Calculated properties

tetragonal La₅PSb₄ in I4/mmm, biaxially strained by +1.2% in the (001) plane / r2SCAN / lattice parameter a: 4.635 Å / c-axis length: 32.16 Å / ρ: 5.827 g cm⁻³ / mean nearest-neighbour (NN) spacing: 3.166 Å / shortest P–X distance (X in the first shell): 3.024 Å / longest P bond length in the first coordination shell: 3.278 Å
monoclinic YSrF₅ in C2/c / r2SCAN / lattice parameter a: 4.288 Å / b-axis length: 15.66 Å / c-axis length: 5.673 Å / ρ: 4.741 g cm⁻³ / mean nearest-neighbour (NN) spacing: 2.296 Å / β (conventional cell): 93.12 °
orthorhombic InScYN₃ in Imm2, ε_[001] = +0.75%, uniaxial / PBEsol / lattice parameter a: 3.307 Å / b-axis length: 4.682 Å / c-axis length: 9.897 Å / ρ: 6.300 g cm⁻³ / mean nearest-neighbour (NN) spacing: 2.290 Å / shortest Sc–X distance (X in the first shell): 2.249 Å
Hf4AlC3 in P63/mmc, -1% biaxial strain in the (11-20) plane / r2SCAN / lattice parameter a: 3.261 Å / c-axis length: 24.65 Å / ρ: 11.29 g cm⁻³ / mean nearest-neighbour (NN) spacing: 2.329 Å / shortest C–X distance (X in the first shell): 2.209 Å / longest C bond length in the first coordination shell: 2.372 Å
tetragonal Ba₄PBiO in I4mm / HSE06 / lattice parameter a: 5.165 Å / c-axis length: 18.33 Å / ρ: 5.468 g cm⁻³ / mean nearest-neighbour (NN) spacing: 2.893 Å
Pt3S3TeSe2 in Cm, -0.8% biaxial strain in the (001) plane / PBEsol / lattice parameter a: 11.79 Å / b-axis length: 3.673 Å / c-axis length: 8.334 Å / ρ: 8.971 g cm⁻³ / mean nearest-neighbour (NN) spacing: 2.436 Å / shortest S–X distance (X in the first shell): 2.355 Å
monoclinic C₂H₃AuClN in P2₁/m, at a pressure of 0.5 GPa / r²SCAN+D3(BJ) / lattice parameter a: 3.854 Å / b-axis length: 6.076 Å / c-axis length: 9.047 Å / ρ: 4.291 g cm⁻³ / mean nearest-neighbour (NN) spacing: 1.358 Å / shortest Cl–X distance (X in the first shell): 2.282 Å
C16H20S2 in P-1 / r²SCAN+D3(BJ) / lattice parameter a: 6.728 Å / b-axis length: 7.354 Å / c-axis length: 7.730 Å / ρ: 1.329 g cm⁻³ / mean nearest-neighbour (NN) spacing: 1.156 Å / shortest H–X distance (X in the first shell): 1.081 Å